Calculated properties

| Formula | Symmetry | System | Method | Direction-averaged hole mass m_h (harmonic mean) [m0] |
|---|---|---|---|---|
| ordered In0.25Al0.75P0.5As0.5 | Pmm2 | +3% biaxial strain in (010), no Poisson relaxation | PBE | 0.219 |